Computed values

SrLaAu3 in Cmcm, (111) surface
functional: DFT (r2SCAN)
surface energy γ: 0.73 J m⁻²